Calculated properties

| formula | symmetry | system | theory | result |
|---|---|---|---|---|
| Au2CdSnS4 | Pmn2_1 | with the lattice vectors of Au2CdGeS4 | GGA-PBEsol | calculated smallest direct gap 0.596 eV |
| FeZn5 | Cmmm | - | PET-OMat-S (machine-learned potential) | energy of formation 0.0 eV/atom |
| InSc4N5 | I4/m | - | LAK | volume 12 Å³/atom |
| ScCr2AlO6 | R3 | +0.8% uniaxial strain parallel to [0001] | r2SCAN meta-GGA | volume 10 Å³/atom |